Calculated properties

water attack on cluster-modeled SiO$_2$ (Si(OH)F$_2$-OSiH$_3$) with Si-O bond rupture in aqueous solution (etchant at 1 mol/L, no additional explicit waters, associative path) was studied in ωB97M-V/SMD//B3LYP-D4 (remark: this method missed its lab check), where its ΔG‡ component at 25 °C from the electronic energy in vacuum equals 100.3 kJ mol⁻¹, its implicit solvation contribution to the free energy barrier at 25 °C equals -8.4 kJ mol⁻¹, its zero-point energy contribution to the Gibbs free energy of activation at 25 °C equals 1.2 kJ mol⁻¹, its ΔH$_{therm}$ contribution to ΔG‡(25 °C) equals -4.6 kJ mol⁻¹ and its entropy term (-TΔS) of the free energy barrier at 25 °C equals 32.2 kJ mol⁻¹.

Within HSE, substitutional P on the Si site with added H near the HfO$_2$/Si(001) interface (interface 1 (HfO$_2$ on the upper Si(001) face), 8.5 Å into the Si) (remark: one site in one model; shallow levels aren't counted; the passivant doesn't stay bonded at the defect) is found to have a stable charge state at the Si VBM of 2 e and an equilibrium defect charge for the Fermi level at E$_C$ of Si of 0.00 e.